Computed values

beta-Ga2O3 (space group C2/m), N on O's site next to a vacancy of O, charge -1, at a 4-fold site of O and a 3-fold site of O, C1 symmetry / PBEsol at r2SCAN's lattice / defect bond length d_N-Ga (shortest): 1.857 Å
bixbyite indium oxide, Ga–N complex (Ga(In)–N(O)), charge state -1, C1 symmetry / PBEsol at r2SCAN's lattice / N–Ga bond length at the defect: 1.976 Å